First-principles data

r2SCAN+U run on hexagonal Sr6Ni4Ga2O17 (strontium nickel gallium oxide) [P-6m2], no spin finished: volume = 13 Å³ per atom